Computed values

A (010) slab of Ta3O7F in Cmmm, No. 65 (16.0 Å film) was studied in HISS, where its theoretical direct band gap equals 4.869 eV.

Within PBEsol, a (100) film of Rb2AuCuTe2 (about 8 Å thick (on the ordered crystal's own axes), with K for the outermost Rb) is found to have a theoretical direct band gap of 1.293 eV.

Within HSE06, a (11-20) slab of BeCdZnTe3 in P3m1, No. 156 (6.4 Å film) is found to have a theoretical direct band gap of 2.626 eV.

Within r2SCAN, a (110) slab of half-Heusler HfRhAs (12.7 Å film) (remark: doubtful: the gap is so narrow that the bands may be crossed or inverted) is found to have a theoretical direct band gap of 0.032 eV.

A sheet of CrS2 in R3m (3 layers) was studied in HISS, where its theoretical direct band gap equals 1.040 eV.

Within HSE06, a (10-11) slab of Na2Li2PbSb2 (about 8 Å thick (on the ordered crystal's own axes), with Ag for the outermost Li) is found to have a theoretical direct band gap of 0.962 eV.

A free-standing 2D crystal of TiSn2Se6 in C2/m, No. 12 (2 layers) was studied in r²SCAN+D3(BJ), where its theoretical direct band gap equals 0.769 eV.

Within HSE06, KInGe2O6 in C2/c, No. 15 is found to have a theoretical direct band gap of 4.450 eV.

A free-standing 2D crystal of Y2GeCl2 in P-3m1, No. 164 (1 layer) was studied in LDA (VWN) (remark: doubtful: the gap is so narrow that the bands may be crossed or inverted), where its theoretical direct band gap equals 0.516 eV.

Within HSE06, the (11-20) surface of InGa2B2P5 in R3m (7.3 Å film) is found to have a theoretical direct band gap of 1.561 eV.

A (010) slab of BaScCuTe3 in P2_1/m, No. 11 (8.5 Å film) was studied in PBEsol, where its theoretical direct band gap equals 1.142 eV.

Within HSE06, a (010) slab of B3NPAs in Cm, No. 8 (5.9 Å film) is found to have a theoretical direct band gap of 2.398 eV.

The (11-20) surface of InGaAl3Sb5 in R3m (6.6 Å film) was studied in SCAN+rVV10, where its theoretical direct band gap equals 0.415 eV.

Within HSE12s, the (010) surface of Mg6S5Se in C2/m (16.6 Å film) is found to have a theoretical direct band gap of 2.654 eV.

In the lab, Mg2GeO4 (spinel, Fd-3m) shows an optical gap of 5.1 eV (film, spectroscopic ellipsometry). A (010) slab of Mg2GeO4 in Pbam, No. 55 (9.0 Å film) was studied in LDA, where its theoretical direct band gap equals 3.286 eV.

KSrSb in P6_3/mmc, No. 194 was studied in HISS, where its theoretical direct band gap equals 1.351 eV and its hole effective mass m_h* harmonically averaged over directions equals 0.196 m_0.

A (100) slab of CaTiF6 in C2/m, No. 12 (12.3 Å film) was studied in LDA, where its theoretical direct band gap equals 4.647 eV.

Within HSEsol+SOC, ScBi3S6 in P2_1/m, No. 11 is found to have a theoretical direct band gap of 1.267 eV and a hole effective mass m_h* harmonically averaged over directions of 1.025 m_0.

A (11-20) slab of GaAlSe3 in R3c, No. 161 (6.4 Å film) was studied in GW (G0W0@r²SCAN) (remark: doubtful: the cells may differ in a second way, such as a distortion that only some of them made, so their differences needn't come from the stated change), where its theoretical direct band gap equals 2.363 eV.

Within HSE06, a (110) slab of GaAl2P3 in C222_1, No. 20 (10.4 Å film) is found to have a theoretical direct band gap of 1.720 eV.

A (110) slab of Cu2HgSiS2Se2 in Fmm2, No. 42 (11.1 Å film) was studied in HSE06, where its theoretical direct band gap equals 0.936 eV.

Within HLE17, the (010) surface of TlI3 in Pnma (12.4 Å film) is found to have a theoretical direct band gap of 1.950 eV.

CuI2Br in P2_1/m, No. 11 was studied in HSE06, where its theoretical direct band gap equals 1.746 eV and its hole effective mass m_h* harmonically averaged over directions equals 1.323 m_0.

Within r2SCAN, a (11-20) slab of CaAl2Si2-type BaMg2As2 in P-3m1, No. 164 (11.2 Å film) is found to have a theoretical direct band gap of 1.554 eV.